Calculated properties

| Compound | Space group | Functional | Remark | Result |
|---|---|---|---|---|
| BaTlO6I | P312, trigonal | DFT-PBEsol | - | shear modulus (Hill average) 28.47 GPa; Young's modulus (Hill average) 76.00 GPa; elastic constant C11 149.9 GPa; elastic constant C12 92.18 GPa; elastic constant C13 45.88 GPa |
| K2FeGeTe4 | I-42m | hybrid DFT (HSE06) | doubtful: the cell isn't fully relaxed | electron effective mass 0.47 electron masses |
| VNi5 | C2/m, monoclinic | hybrid DFT (HSE06) | - | bulk modulus 228 GPa |
| In2GaAlP4 | P-4m2, tetragonal | mTASK | - | calculated smallest direct gap 2.637 eV |
| CaGeF6 | R-3, rhombohedral | HSEsol+SOC | - | calculated band gap 9.02 eV |
| In3Al2P3Sb2 | R3m | DFT (r2SCAN) | without LO-TO splitting | highest zone-center phonon 428 cm⁻¹ |
| Nb5W | Cmmm | PET-OMat-S (machine-learned potential) | - | lowest optical phonon at the zone centre (negative if imaginary) 105.5 cm⁻¹ |
| VMo | Pm-3m, cubic | hybrid DFT (HSE06) | - | density of states within about 0.2 eV of the Fermi level 0.498 states/eV per atom; mean Fermi velocity 8.714 10⁵ m/s |